crystal & space group & system & functional & remark & mass-weighted lattice relaxation ΔQ between the +3 and +2 charge states [amu^½ Å] & maximum atomic displacement between charge states +3 and +2 [Å] \\
\hline
4H-SiC & P63mc & Be on C's site, on the quasi-cubic site of C, net spin 1 μB at charge +3 and 0 μB at charge +2 & HISS & it has rearranged away from the named sites & 2.16 & 0.27 \\